| Crystal | Symmetry | Functional | Calculated Eg [eV] | expt. |
|---|---|---|---|---|
| Nb3As2S2 | P63/mmc | r2SCAN | 0.00 | - |
| Cu5Hg2BeGe2Te10 | #82 | r2SCAN | 0.00 | - |
| K2TlIn9Ga6O24 | #164 | HSE06 | 2.10 | - |
| K2Ba2Te3 | P213 | r²SCAN+rVV10 | 2.94 | - |
| NaLiLa4Co2O12 | R-3 | HSE06 | 1.89 | - |
| CuCrO4 (copper(II) chromate) | #63 | HSE06 | 2.73 | - |
| Nb2Mo3O14 | #44 | DD-r²SCANH with spin-orbit coupling | 3.01 | - |
| Ba2CeYTi2N6 | #4 | HSE06 | 1.86 | - |
| LiAc2AgO4 | #2 | HSE06 | 3.38 | - |
| ScGa4N5 | R3m | HSE06 | 3.10 | - |
| SrTa2O6 | P42/mnm | r2SCAN | 2.92 | SrTa2O6 (phase not stated): band gap 4.4 eV (powder) |
| ZnAl2SnAs4 | #82 | HSE06 | 1.53 | - |
| TlCrReO8 | P-3 | HSE06 | 3.37 | - |
| Li3MgCd2Te3Br3 | #31 | evGW0 | 2.98 | - |
| KNaB2Te2O10 | #5 | HSE06 | 3.40 | - |
| GaAl15C4O16 | #6 | HSE06 | 5.10 | - |
| CdZn2Be2S5 | #1 | HSE06 | 3.97 | - |
| Mg11PtW12O48 | #3 | r²SCANh | 1.85 | - |
| Cr5Si3 | I4/mcm | r2SCAN | 0.00 | band gap 0 eV (metallic, no gap) |
| VS2 (vanadium disulfide) | #190 | HSE06 | 0.82 | - |
| LaBi7Sc7SbO24 | #146 | HSE06 | 3.10 | - |
| CdZn2O3 | #36 | HSE06 | 1.86 | - |
| 3R-molybdenum disulphide | #160 | HSE06 | 1.44 | - |
| Ca3Al2Si3O12 | Ia-3d | HSE06 | 7.07 | - |